Simulation summary

Q: What does HSE06-D3(BJ)//r2SCAN+rVV10 give for the reaction O-[C3H9Si]* + HfCl4 → O-HfCl3* + [C3H9Si]Cl at a full inhibitor layer of (dimethylamino)trimethylsilane (bound by SiMe3(NMe2) + H* → SiC3H9* + C2H7N; 2.5 per nm²) on amorphous HfO2 with 6.7 OH/nm² (1.19 nm² cell) (remark: not checked against measurements; one patch of a glass that a learned potential made)?
A: The transition-state energy relative to the separated reactants is -0.25 eV, the activation energy Ea referenced to the adsorbed state is 1.26 eV, the reaction energy with the products still adsorbed, referenced to the separated reactants is -1.52 eV and the E(separated products) − E(separated reactants) is -1.14 eV.

Q: What does optB88-vdW//r2SCAN+rVV10 give for the reaction Ru(PhEt)(Et-chd) → Ru(PhEt)* + Et-chd (Ru(PhEt)(Et-chd) = (1-ethyl-1,4-cyclohexadiene)(ethylbenzene)ruthenium) on amorphous TiO2 with 4.1 OH/nm² (1.46 nm² cell) (remark: r2SCAN+rVV10 missed its lab check on barriers; a higher saddle may lie on the way; a lower path may exist; its electronic state is in doubt; may be too low, as electrons probably enter the slab's coarsely sampled conduction band; one patch of a glass that a learned potential made)?
A: The transition-state energy relative to the separated reactants is -0.47 eV.

Q: What does optB88-vdW//r2SCAN+rVV10 give for the reaction [C5H6O2]H* + HfCpCl3 → [C5H6O2]Hf(C5H5)Cl2* + HCl (HfCpCl3 = trichloro(cyclopentadienyl)hafnium) at a full inhibitor layer of acetylacetone (enol) (bound by Hacac → C5H7O2* + ½ H2; 2.5 per nm²) on bare Ru(0001) (1.57 nm² cell) (remark: not checked against measurements; from a constrained structure, not a true saddle; the products lie above the transition state)?
A: The transition-state energy relative to the separated reactants is -0.13 eV.

Q: What does optB88-vdW//r2SCAN+rVV10 give for the reaction [C6H6N]* + Zr(NMe2)4 → NMe2* + [C6H6N]Zr(NMe2)3 (Zr(NMe2)4 = tetrakis(dimethylamido)zirconium) at a full inhibitor layer of aniline (bound by aniline → C6H6N* + ½ H2; 4.5 per nm²) on bare TiN(100) (1.78 nm² cell) (remark: not checked against measurements; from a constrained structure, not a true saddle)?
A: The transition-state energy relative to the separated reactants is 3.42 eV.

Q: What does r2SCAN+rVV10 give for the reaction [C6H6N]* + Mo(cht)(CO)3 → [C6H6N]Mo(cht)(CO)2* + CO (Mo(cht)(CO)3 = tricarbonyl(cycloheptatriene)molybdenum) at a full inhibitor layer of aniline (bound by aniline + OH* → C6H6N* + H2O; 4.5 per nm²) on amorphous Al2O3 with 7.2 OH per nm² (1.11 nm² cell) (remark: not checked against measurements; from a constrained structure, not a true saddle; one patch of a glass that a learned potential made; the slab has a lower form)?
A: The transition-state energy relative to the separated reactants is 5.20 eV and the activation energy Ea referenced to the adsorbed state is 5.79 eV.

Q: What does optB88-vdW//r2SCAN+rVV10 give for the reaction O-H* + HfCp(NMe2)3 → O-Hf(C5H5)(NMe2)2* + HNMe2 (HfCp(NMe2)3 = (cyclopentadienyl)tris(dimethylamido)hafnium) at a full inhibitor layer of benzotriazole (bound by benzotriazole + OH* → C6H4N3* + H2O; 2.1 per nm²), less one molecule per cell, on amorphous SiO2 with 4.1 OH/nm² (1.45 nm² cell) (remark: not checked against measurements; from a constrained structure, not a true saddle; one patch of a glass that a learned potential made; the reference layer relaxed to a lower form; the slab has a lower form)?
A: The transition-state energy relative to the separated reactants is -1.27 eV and the shift of the transition-state energy by the inhibitor, inhibited less uninhibited surface, each at its best site is 0.63 eV.

Task: estimate the rev-vdW-DF2//r2SCAN+rVV10 result for the reaction [C4H9S]* + HfCl4 → Cl* + [C4H9S]HfCl3 at a full inhibitor layer of butanethiol (bound by BuSH + OH* → C4H9S* + H2O; 5.2 per nm²) on amorphous InGaZnO4 with 6.9 OH/nm² (1.16 nm² cell) (remark: not checked against measurements; from a constrained structure, not a true saddle; one patch of a glass that a learned potential made; the slab has a lower form).
Answer: transition-state energy relative to the separated reactants 0.02 eV and activation energy Ea referenced to the adsorbed state 0.22 eV

Q: What does rev-vdW-DF2//r2SCAN+rVV10 give for the reaction Ru(EtCp)2 → Ru(EtCp)* + EtCp* (Ru(EtCp)2 = bis(ethylcyclopentadienyl)ruthenium) at a full inhibitor layer of aniline (bound by aniline → C6H6N* + ½ H2; 2.6 per nm²) on bare Mo(110) (1.54 nm² cell) (remark: not checked against measurements; from a constrained structure, not a true saddle; its electronic state is in doubt)?
A: The transition-state energy relative to the separated reactants is 6.07 eV, the activation energy Ea referenced to the adsorbed state is 6.76 eV and the shift of the transition-state energy by the inhibitor, inhibited less uninhibited surface, each at its best site is 8.24 eV.

Task: estimate the r2SCAN+rVV10 result for the reaction N-H* + MoO2Br2 → N-MoO2Br* + HBr at a full inhibitor layer of acetylacetone (enol) (bound by Hacac + NH2* → C5H7O2* + NH3; 3.4 per nm²), less one molecule per cell, on amorphous Si3N4 with 4.3 NH2 and 4.3 NH per nm² (1.16 nm² cell) (remark: not checked against measurements; from a constrained structure, not a true saddle; its edge-sharing tetrahedra may be unusually reactive; one patch of a glass that a learned potential made; the products lie above the transition state; the slab has a lower form).
Answer: transition-state energy relative to the separated reactants 0.09 eV and shift of the transition-state energy by the inhibitor, inhibited less uninhibited surface, each at its best site 0.91 eV

Q: What does RPBE//r2SCAN+rVV10 give for the reaction ZrCp(NMe2)3 → C11H22N3Zr* + H* (by C-H scission; ZrCp(NMe2)3 = (cyclopentadienyl)tris(dimethylamido)zirconium) on bare W(110) (1.13 nm² cell) (remark: r2SCAN+rVV10 missed its lab check on barriers; crowded by its periodic images)?
A: The transition-state energy relative to the separated reactants is 0.43 eV.

Task: estimate the rev-vdW-DF2//r2SCAN+rVV10 result for the ligand transfer F* + NbCl5 → Cl* + NbFCl4, which hands Cl to a top Zn atom (originally bonded to 4 F and 1 O) on fluorinated ZnO(10-10) in the wurtzite structure, 11.9×10¹⁴ F/cm² (1.34 nm² cell) (remark: r2SCAN+rVV10 missed its lab check on barriers; a higher saddle may lie on the way; a lower path may exist; much of the barrier may be the way back from a partly reacted state; the surface is metastable, as it has a lower form).
Answer: transition-state energy relative to the separated reactants -1.13 eV, reverse barrier from the adsorbed products 0.36 eV and highest overall barrier between any state and a later state, with the desorption step counted 0.75 eV

Q: What does rev-vdW-DF2 on r2SCAN+rVV10 geometries give for the reaction Si-O + HBr → Si-Br + H-O of one molecule with one Si-O bond in amorphous organosilicate dielectric (SiCOH) averaging 0.67 methyl groups per silicon atom (simulated as Si27C18O45H54) (at one 1.65 Å bond picked for a low transition state, with the attacked Si bonded to 3 O and 1 C, and the leaving O to 2 Si at an angle of 127° to the bond) (remark: barely checked against measurements; the glass is a bond-switching model; probably about 0.2 eV too low, to judge by coupled cluster on molecules)?
A: The transition-state energy relative to the gas-phase molecule and pristine glass is 0.72 eV and the Ea (from the molecule's lowest state next to the bond) is 0.78 eV.

Task: estimate the HSE06-D3(BJ)//r2SCAN+rVV10 result for the reaction C3H9OSi* + H2 → C3H10OSi + H* at a full inhibitor layer of (dimethylamino)trimethylsilane (bound by SiMe3(NMe2) + H* → SiC3H9* + C2H7N; 2.8 per nm²) on Cu2O(100) surface bearing 5.6 bridging OH groups per nm², representing the native oxide of copper (1.43 nm² cell) (remark: r2SCAN+rVV10 missed its lab check on layers' densities and losses; a higher saddle may lie on the way).
Answer: transition-state energy relative to the separated reactants 0.90 eV and maximum barrier from a local minimum on the reaction path 0.64 eV

Q: What does optB88-vdW//r2SCAN+rVV10 give for the reaction Ru(EtCp)2 → C14H17Ru* + H* (by C-H scission; Ru(EtCp)2 = bis(ethylcyclopentadienyl)ruthenium) at a full inhibitor layer of 1-octanethiol (bound by OctSH → C8H17S* + ½ H2; 6.1 per nm²) on clean copper (111) surface (1.48 nm² cell) (remark: not checked against measurements; a structure isn't fully relaxed; a surface atom is drawn up, over an unknown barrier; from a constrained structure, not a true saddle)?
A: The transition-state energy relative to the separated reactants is 8.75 eV, the activation energy Ea referenced to the adsorbed state is 9.40 eV and the shift of the transition-state energy by the inhibitor, inhibited less uninhibited surface, each at its best site is 8.57 eV.